Calculated properties

ordered Hf₃Al₀.₅In₀.₅P (Amm2)
functional: DFT-PBEsol
calculated band gap: 0.00 eV

Zr6N5O (C2/m)
functional: DFT-HSE06
calculated band gap: 0.00 eV

Pd3AuSn, (001) film, about 9 Å thick (on the ordered crystal's own axes)
functional: DFT-HSE06
calculated band gap: 0.00 eV

Ag₂Te₂Se (C2/m)
functional: DFT-HSE06
calculated band gap: 0.00 eV

high-pressure orthorhombic iron tetraphosphide
functional: HISS
calculated band gap: 2.24 eV
experiment: FeP4 (monoclinic, P21/c): band gap = 0.32 eV (300 K, thermal gap, twice the resistivity activation energy, resistivity vs temperature)

Zn₂NiSc₃(110) slab (P4/mmm), 4.6 Å film
functional: DFT-HSE06
calculated band gap: 0.00 eV

BaN₃Cl(010) slab (P2₁/m), 4.4 Å film
functional: DFT-r2SCAN
calculated band gap: 4.67 eV

SnRhSr(100) slab (P4/nmm), 9.0 Å film
functional: HSEsol
calculated band gap: 0.00 eV

BiAgSr(001) slab (P4/nmm), 15.0 Å film
functional: TASK
calculated band gap: 0.39 eV

NiIr₅ (P4/mmm)
functional: BEEF-vdW
calculated band gap: 0.00 eV

ordered CaAgTeI₀.₅Cl₀.₅ (C2/m)
functional: HSE06+D3(BJ)
calculated band gap: 2.64 eV

AlRuMo(110) slab (I4mm), 8.3 Å film
functional: DFT-HSE06
calculated band gap: 0.00 eV

TiZrAs(100) slab (I4/mmm), 7.5 Å film
functional: DFT-HSE06
calculated band gap: 0.00 eV

linzhiite (iron disilicide), (001) facet, 20.4 Å film
functional: optB88-vdW
calculated band gap: 0.00 eV
experiment: bulk FeSi2 (orthorhombic β, Cmce): band gap = 0.85 eV (298 K, direct)

MgCsP (P4/nmm)
functional: HSE12
calculated band gap: 2.36 eV

ordered Mo₁.₅W₁.₅Al₄ (Amm2)
functional: MS-PBEl
calculated band gap: 0.00 eV

MnRuSe2 (P-4m2), sheet, 2 layers
functional: HSE06+D3(BJ)
remark: doubtful
calculated band gap: 0.00 eV

GeSi₃C(11-20) slab (R-3m), 5.4 Å film
functional: DFT-HSE06
calculated band gap: 0.00 eV

OsSbTe (P2₁/c)
functional: DFT-HSE06
calculated band gap: 1.54 eV

Ru2RhCo2Al5 (Pm)
functional: revTPSS
calculated band gap: 0.00 eV

Zn₆Au₂Pd (C2/m)
functional: DFT-PBEsol
calculated band gap: 0.00 eV

potassium tribromide(001) slab (P-1), 14.0 Å film
functional: DFT-HSE06
calculated band gap: 2.94 eV

TaTi₈ (I4/mmm)
functional: DFT-r2SCAN
calculated band gap: 0.00 eV

SrSc4Zn5, (110) film, about 7 Å thick (on the ordered crystal's own axes), with Ba for the outermost Sr
functional: vdW-DF3-opt1
calculated band gap: 0.00 eV